Computed values

bare (111)-oriented iridium surface, intact adsorbed MeNH2, areal coverage of 0.98 per square nanometer by r²SCAN on r²SCAN+rVV10 geometries -> electron work function (EWF) with adsorbate 4.43 eV